First-principles data

DFT-r2SCAN run on Ba12Au6Al (Im-3) finished: ⟨q_Bader⟩(Ba) = 0.94 e, ⟨q_Bader⟩(Au) = -1.39 e, ⟨q_Bader⟩(Al) = -2.19 e
r2SCAN+rVV10 run on RbHgI (P4/nmm) finished: average Bader volume per Rb atom = 28.4 Å³, average Bader volume per Hg atom = 38.0 Å³, average Bader volume per I atom = 55.3 Å³
r2SCAN+U+rVV10 run on Na2CdMnBr6 (No. 146) finished: density of states effective mass for electrons = 0.40 m_e, electron effective density of states (Nc) at 300 K = 6.4e+18 cm⁻³, energy offset of the next same-spin conduction band = 0.67 eV, hole mass = 1.5 m_e, m*_DOS,h = 2.4 m_e, effective density of states in the valence band at 300 K = 9.5e+19 cm⁻³
DFT-r2SCAN run on Ir3Te2Se4 (No. 12) finished: atomic volume = 21.4 Å^3/atom
r2SCAN+U shifted to the HSE06 gap run on RbK2CrF6 (No. 14) finished: direct absorption onset at α = 1 μm⁻¹ = 8.45 eV, theoretical E_onset − Eg = 2.43 eV, direct absorption onset at α = 10 μm⁻¹ = 8.73 eV, optical absorption coefficient for vertical transitions at a wavelength of 589 nm = 0.00 per μm, photovoltaic efficiency limit of a 0.5 μm film from direct optical transitions = 0.0 %
r2SCAN shifted to the HSE06 gap run on SrV2TeO8 (No. 12) finished: refractive index at 589 nm in a direction 23° from the a axis = 2.28, n(589 nm) at 21° from c = 2.32, nb(589 nm) = 2.43
DFT-r2SCAN run on Ca6PtAg (No. 38) finished: B0 = 27 GPa
DFT-r2SCAN run on ZrIrP (No. 11) finished: average Bader volume per Zr atom = 12.7 Å³, average Bader volume per Ir atom = 18.3 Å³, average Bader volume per P atom = 15.3 Å³
r2SCAN+U run on SrPu3V4O16 (No. 115) finished: spin contribution to the total magnetic moment with SOC = 13.53 μB per formula unit
DFT-r2SCAN run on Tm3Ir (Pnma) finished: imaginary part of the dielectric constant due to interband transitions at 0.5 eV = 74, imaginary part of the dielectric constant due to interband transitions at 0.75 eV = 42, imaginary part of the dielectric constant due to interband transitions at 1 eV = 33, imaginary part of the dielectric constant due to interband transitions at 1.25 eV = 25, imaginary part of the dielectric constant due to interband transitions at 1.5 eV = 18, imaginary part of the dielectric constant due to interband transitions at 2 eV = 18
DFT-r2SCAN run on Mn4CrS8 (No. 166) finished: log-log slope of magnetic moment versus volume = 0.50, bulk modulus of elasticity = 58.5 GPa
DFT-r2SCAN run on KInGe2O6 (No. 15) finished: theoretical hydrostatic deformation potential of the lowest direct gap (dE/d ln V) = -6.67 eV, bulk modulus of elasticity = 96.4 GPa
DFT-r2SCAN run on ZrAu3Zn2 (No. 164) finished: ⟨q_Bader⟩(Zr) = 1.80 e, ⟨q_Bader⟩(Au) = -0.93 e, ⟨q_Bader⟩(Zn) = 0.49 e
DFT-r2SCAN run on Ir2NiGa (No. 123) finished: occupation n_5d per Ir atom = 8.1, centroid of the occupied Ir 5d PDOS (EF = 0) = -3.40 eV, occupation n_3d per Ni atom = 8.7, centroid of the occupied Ni 3d PDOS (EF = 0) = -2.42 eV, occupation n_4s per Ga atom = 1.1, centroid of the occupied Ga 4s PDOS (EF = 0) = -8.40 eV
r2SCAN+rVV10 run on TlHCl4 (C2/c) finished: zz component of the Tl electric-field-gradient tensor in its principal axis system = -7.16 ×10²¹ V/m², electric field gradient asymmetry η at the thallium nucleus = 0.06, zz component of the H electric-field-gradient tensor in its principal axis system = 0.54 ×10²¹ V/m², electric field gradient asymmetry η at the hydrogen nucleus = 0.03, H quadrupolar coupling constant CQ (absolute value) = 0.037 MHz, highest nuclear quadrupole resonance frequency of hydrogen = 0.028 MHz
DFT-r2SCAN run on Li4Sc3TaS8 (R-3m) finished: unsigned on-site spin magnetic moment (Ta, w/ SOC) = 0.65 μ_B
r2SCAN+rVV10 run on CuPdBr6 (C2/m) finished: net magnetic moment μ = 0.00 Bohr magnetons per atom
DFT-r2SCAN run on PuGa (No. 71) finished: total DOS at the Fermi energy calculated with SOC = 1.45 per eV per atom
DFT-r2SCAN run on Ni7CuZn4 (No. 2) finished: heat of formation = -0.10 eV/atom
r2SCAN+rVV10 run on C20H15Br2NO (No. 2) finished: E above hull = 254 meV atom⁻¹, cohesive energy (E_coh) = 5.13 eV/atom, ρ = 1.74 g/cm³
DFT-r2SCAN run on Mg3IrAg2 (Cmmm) finished: abs. cross section per particle volume (small sphere in water, 400–700 nm) = 22 μm²/μm³, abs. cross section per particle volume (small sphere in water, 700–1350 nm) = 3.2 μm²/μm³
r2SCAN with spin–orbit coupling run on SrCaLaBiO6 (P-4n2) finished: valence-band spin splitting = 0.00 meV, energy separation of the spin-split conduction bands = 0.00 meV
DFT-r2SCAN run on TiFeSn (No. 62), Sn-119 Mossbauer data finished: Sn isomer shift δ (vs. CaSnO3 or SnO2) = 1.55 mm/s, tin quadrupole splitting Δ = -0.99 mm/s, zz component of the Sn electric-field-gradient tensor in its principal axis system = 11.9 ×10²¹ V/m², electric field gradient asymmetry η at the tin nucleus = 0.15
r2SCAN+rVV10 run on RbAgRuBr6 (No. 5) finished: electron band mass = 21.00 m_e